Calculated properties

Calculations on Cs2PbBrI3 (Immm) (-0.8% biaxial strain in the (001) plane) with r2SCAN meta-GGA yield a distance from Br to its farthest first-shell neighbor of 2.943 Å and an ε_⊥ (normal to the (001) plane) of 0.343 %.

With HSE06+D3, we obtain for SBr (Aea2) (at 4 GPa) a distance from Br to its farthest first-shell neighbor of 2.231 Å and a ΔV/V_0 of -28.05 %.

Calculations on orthorhombic RbLiBr2 (Immm) (uniaxial [100] strain of -0.75%) with r2SCAN meta-GGA yield a distance from Br to its farthest first-shell neighbor of 2.564 Å and a mean transverse normal strain of 0.201 %.